First-principles data

With DFT-PBEsol, we obtain for Au₇AgCuSn₃ (Imm2) a density of states within about 0.4 eV of the Fermi energy of 0.310 states/eV per atom.
With DFT-r2SCAN, we obtain for Sb₂GaP₂As (I4mm) a formation enthalpy of 0.09 eV per atom.
With DFT-PBEsol, we obtain for Pb3CdSe4 (P4/mmm) a formation enthalpy of -0.49 eV per atom.
With DFT-PBEsol, we obtain for Ti3ZrRu4 (C2/m) a volume per atom of 14.8 Å^3/atom.
With DFT-HSE06, we obtain for ordered CdSe₀.₅Te₀.₅ (P4/nmm) (+3% uniaxial deformation along [100]) a computed electronic band gap of 0.00 eV.
With MACE-MPA-0 (machine-learned potential), we obtain for ZrCo₂NiSi₅ (P3m1) a G_VRH of 53.16 GPa, a VRH Young's modulus of 143.8 GPa, a stiffness matrix element C11 of 238.5 GPa, a stiffness matrix element C12 of 118.0 GPa, a stiffness matrix element C13 of 130.6 GPa and a stiffness matrix element C33 of 223.9 GPa.
With r2SCAN+D3(BJ), we obtain for C₂₆H₁₂Cl₄GaSe₁₄ (P2₁/m) (cell parameters taken from C₂₆H₁₂Cl₄GaS₁₄) a computed electronic band gap of 0.00 eV.
With SevenNet-0 (machine-learned potential), we obtain for CaB₄O₇ (Cmcm) ((001) plane strained biaxially by +3.6%) a volume per atom of 8.9 Å^3/atom.
With DFT-PBEsol, we obtain for BaAlO3 (Pm-3m) (on the lattice of BaInO3) a B_0 of 50 GPa.
With rVV10, we obtain for V₅CrFe₄ (P4/mmm) (remark: doubtful) a formation enthalpy of -0.15 eV per atom.
With DFT-PBEsol, we obtain for BaGa₂GeO₆ (R3̄) (R3̄ atomic arrangement with 33% mixed pairs) a formation enthalpy of -2.09 eV per atom.
Calculations on Mg₂Ta₂O₇ (C2/m) with TPSS yield a strong-absorption onset (α = 10 μm⁻¹) of 4.691 eV, a 589 nm reflectivity of 11.15 %, a RI at 589 nm of 2.002, an extinction coefficient at 589 nm of 0.000, a RI at 193 nm of 2.305 and an extinction coefficient at 193 nm of 0.628.